gas-phase reaction LaCp2Br → LaCp2 + Br by PBE0-D3(BJ) (remark: not checked against measurements) → ΔH$_{diss}$(298 K) of the bond 457.2 kJ mol⁻¹, ΔrS(298 K, 1 bar) 107 J/(mol K)
the gas-phase reaction Te(OtBu)2 → Te(OtBu) + OtBu by ωB97M-V//PBE0-D3(BJ) (remark: not checked against measurements) → ΔH$_{diss}$(298 K) of the bond 239.1 kJ mol⁻¹, Gibbs free energy of reaction at 298 K and 1 bar 180 kJ mol⁻¹, Gibbs free energy of reaction at 500 K and 1 bar 138 kJ mol⁻¹, Gibbs free energy of reaction at 700 K and 1 bar 96 kJ mol⁻¹
the gas-phase reaction TiCl4(py) → TiCl4 + pyridine, py: pyridine by CCSD(T)//PBE0-D3(BJ) (remark: not checked against measurements) → ΔH$_{diss}$(298 K) of the bond 67.4 kJ mol⁻¹
gas-phase reaction BiMe2(OEt) → BiMe2 + OEt by CCSD(T)//PBE0-D3(BJ) (remark: not checked against measurements) → ΔH$_{diss}$(298 K) of the bond 257.5 kJ mol⁻¹
the gas-phase reaction Nb(vinyl)F4 → NbF4 + vinyl by r2SCAN-D4//PBE0-D3(BJ) (remark: not checked against measurements) → ΔH$_{diss}$(298 K) of the bond 264.7 kJ mol⁻¹
the gas-phase reaction ReBr(CO)5 → Re(CO)5 + Br by r2SCAN-D4//PBE0-D3(BJ) → ΔH$_{diss}$(298 K) of the bond 295.4 kJ mol⁻¹
gas-phase reaction Fe(CO)4(N2) → Fe(CO)4 + N2 by PBE0-D3(BJ) (remark: this method missed its lab check; a ground state's spin is unsure) → ΔH$_{diss}$(298 K) of the bond 50.2 kJ mol⁻¹, ΔrS(298 K, 1 bar) 171 J/(mol K)
gas-phase reaction TiH(OMe)3 → Ti(OMe)3 + H by r2SCAN-D4//PBE0-D3(BJ) (remark: not checked against measurements) → ΔH$_{diss}$(298 K) of the bond 261.3 kJ mol⁻¹
the gas-phase reaction GeCl2(PH3) → GeCl2 + PH3 by CCSD(T)//PBE0-D3(BJ) (remark: not checked against measurements) → ΔH$_{diss}$(298 K) of the bond 33.9 kJ mol⁻¹
gas-phase reaction TaF2 → TaF + F by ωB97M(2)//PBE0-D3(BJ) (remark: a ground state's spin is unsure; spin-orbit coupling is treated only roughly) → ΔH$_{diss}$(298 K) of the bond 652.1 kJ mol⁻¹
the gas-phase reaction Si(SiH3)F3 → SiF3 + SiH3 by ωB97M(2)//PBE0-D3(BJ) → ΔH$_{diss}$(298 K) of the bond 345.6 kJ mol⁻¹
the gas-phase reaction HfF4 → HfF3 + F by ωB97M-V//PBE0-D3(BJ) (remark: not checked against measurements) → ΔH$_{diss}$(298 K) of the bond 665.3 kJ mol⁻¹, Gibbs free energy of reaction at 298 K and 1 bar 621 kJ mol⁻¹, Gibbs free energy of reaction at 500 K and 1 bar 591 kJ mol⁻¹, Gibbs free energy of reaction at 700 K and 1 bar 562 kJ mol⁻¹
gas-phase reaction SiCl3(dmae) → SiCl3 + dmae, dmae: 2-dimethylaminoethoxo by PBE0-D3(BJ) (remark: not checked against measurements) → ΔH$_{diss}$(298 K) of the bond 454.1 kJ mol⁻¹, ΔrS(298 K, 1 bar) 203 J/(mol K)
gas-phase reaction Ru(PhEt)(chd) → Ru(chd) + PhEt, PhEt: ethylbenzene, chd: 1,3-cyclohexadiene by r2SCAN-D4//PBE0-D3(BJ) (remark: not checked against measurements) → ΔH$_{diss}$(298 K) of the bond 313.9 kJ mol⁻¹
the gas-phase reaction Co(MeCp)(CO)2 → Co(MeCp)(CO) + CO by CCSD(T)//PBE0-D3(BJ) (remark: a large T1 diagnostic) → ΔH$_{diss}$(298 K) of the bond 181.8 kJ mol⁻¹
the gas-phase reaction W(PF3)3 → W(PF3)2 + PF3 by r2SCAN-D4//PBE0-D3(BJ) (remark: this method missed its lab check) → ΔH$_{diss}$(298 K) of the bond 286.4 kJ mol⁻¹
the gas-phase reaction TaFCl4 → TaCl4 + F by ωB97M-V//PBE0-D3(BJ) → ΔH$_{diss}$(298 K) of the bond 507.7 kJ mol⁻¹, Gibbs free energy of reaction at 298 K and 1 bar 464 kJ mol⁻¹, Gibbs free energy of reaction at 500 K and 1 bar 435 kJ mol⁻¹, Gibbs free energy of reaction at 700 K and 1 bar 406 kJ mol⁻¹
gas-phase reaction NiCl → Ni + Cl by ωB97M(2)//PBE0-D3(BJ) (remark: a ground state's spin is unsure) → ΔH$_{diss}$(298 K) of the bond 399.7 kJ mol⁻¹
the gas-phase reaction WF3(OH)3 → WF2(OH)3 + F by ωB97M(2)//PBE0-D3(BJ) → ΔH$_{diss}$(298 K) of the bond 454.2 kJ mol⁻¹
gas-phase reaction Mn(CO)5 → Mn(CO)4 + CO by ωB97M-V//PBE0-D3(BJ) (remark: this method missed its lab check; a ground state's spin is unsure) → ΔH$_{diss}$(298 K) of the bond 168.4 kJ mol⁻¹, Gibbs free energy of reaction at 298 K and 1 bar 120 kJ mol⁻¹, Gibbs free energy of reaction at 500 K and 1 bar 86 kJ mol⁻¹, Gibbs free energy of reaction at 700 K and 1 bar 53 kJ mol⁻¹
gas-phase reaction Mo(EtCp)(CO)2(NO) → Mo(CO)2(NO) + EtCp by ωB97M-V//PBE0-D3(BJ) (remark: not checked against measurements; unsure, as CCSD(T) disagrees) → ΔH$_{diss}$(298 K) of the bond 498.5 kJ mol⁻¹, Gibbs free energy of reaction at 298 K and 1 bar 434 kJ mol⁻¹, Gibbs free energy of reaction at 500 K and 1 bar 388 kJ mol⁻¹, Gibbs free energy of reaction at 700 K and 1 bar 342 kJ mol⁻¹
gas-phase reaction Si(iPr)(OMe)3 → Si(OMe)3 + iPr by ωB97M-V//PBE0-D3(BJ) → ΔH$_{diss}$(298 K) of the bond 382.0 kJ mol⁻¹, Gibbs free energy of reaction at 298 K and 1 bar 323 kJ mol⁻¹, Gibbs free energy of reaction at 500 K and 1 bar 282 kJ mol⁻¹, Gibbs free energy of reaction at 700 K and 1 bar 241 kJ mol⁻¹
the gas-phase reaction Se(SiMe3)2 → Se(SiMe3) + SiMe3 by CCSD(T)//PBE0-D3(BJ) → ΔH$_{diss}$(298 K) of the bond 349.3 kJ mol⁻¹
gas-phase reaction LaCp2Me → LaCp2 + Me by r2SCAN-D4//PBE0-D3(BJ) (remark: not checked against measurements) → ΔH$_{diss}$(298 K) of the bond 240.8 kJ mol⁻¹